DFT results

| Compound | Case | Functional | Remark | Result |
|---|---|---|---|---|
| (101) face of α-cristobalite (SiO2) bearing 4.9 single silanols (≡Si–OH) per square nanometre | reaction O-Zr(C5H5)(NMe2)2* + NH3 → O-Zr(NH2)(NMe2)2* + CpH (co-reactant's ligand exchange; following O-H* + ZrCp(NMe2)3 → O-Zr(C5H5)(NMe2)2* + HNMe2; the grafted Zr is bonded to one O of the surface), 1.63 nm² supercell | RPBE//r²SCAN+rVV10 | not checked against measurements | adsorption energy prior to reaction (negative values indicate binding) -0.23 eV; energy of the separated products relative to the separated reactants 0.53 eV; reaction energy from separated reactants to separated products at the most favorable site found 0.51 eV; net energy change for adsorption plus surface reaction, starting from separated reactants and excluding product desorption 0.66 eV; E_des of the gas-phase product -0.13 eV |
| ZrF4 (β polymorph), (100) surface | ligand transfer F* + HBr → Br* + HF, which hands Br to a top Zr atom (originally bonded to 6 F), 1.54 nm² surface cell | rev-vdW-DF2//r²SCAN+rVV10 | not checked against measurements | pre-reaction adsorption energy, negative for a bound state -0.46 eV; net reaction energy including product desorption, relative to the separated reactants 0.28 eV; energy change from the separated reactants to the products as adsorbed, desorption not included -0.09 eV; desorption energy of the volatile product 0.36 eV |
| clean m-ZrO2(001) | etch step CH2F2(g) → CH2F (on 1 O and 1 Zr) + F (on 2 Zr), with the surface's Zr-O parted (CH2F2 breaking its C-F bond), 1.07 nm² surface cell | ωB97M-V//r²SCAN+rVV10 | not checked against measurements; the surface is metastable, as it has a lower form | pre-reaction adsorption energy, negative for a bound state -0.79 eV; reaction energy relative to the separated reactants -3.48 eV |
| (01-12) GaF3 at the fivefold site | ligand transfer F* + NbCl5 → Cl* + NbFCl4, which hands Cl to a top Ga atom (originally bonded to 5 F), 2.01 nm² surface cell | r²SCAN+rVV10 | not checked against measurements | pre-reaction adsorption energy, negative for a bound state -1.81 eV |
| clean buckled-dimer Si(100)-p(2×2) | reaction CoCp2 → Co(C5H5)* + C5H5* (dissociative adsorption), 1.18 nm² surface cell | rev-vdW-DF2//r²SCAN+rVV10 | not checked against measurements | adsorption energy prior to reaction, negative for binding -2.15 eV; reaction energy for the lowest-energy site found, from separated reactants to product -2.95 eV |
| bare AlN(10-10) | reaction MeOH → OMe* + H* (dissociative adsorption), 0.93 nm² cell | r²SCAN+rVV10 | not checked against measurements | adsorption energy prior to reaction, negative for binding -1.63 eV; reaction energy from separated reactants to product -3.12 eV |
| InAs(110) clean surface | reaction Te(C2H5)2(g) → TeC2H5* + C2H5* (dissociative adsorption; TeC2H5 goes to the In atom and C2H5 to the As atom) at two bonded surface atoms (bare In and bare As), 1.57 nm² surface cell | r²SCAN+rVV10 | not checked against measurements | adsorption energy prior to reaction, negative for binding -1.37 eV; reaction energy from separated reactants to product -1.53 eV |
| α-Al2O3 (0001) surface without adsorbates | etch step *AlBr + *O + HBr(g) → *AlBr-Br + *O-H (HBr splitting its H-Br bond; once the site has reacted with 1 HBr), 1.37 nm² surface cell | rev-vdW-DF2//r²SCAN+rVV10 | not checked against measurements | pre-reaction adsorption energy (negative = favorable) -0.94 eV |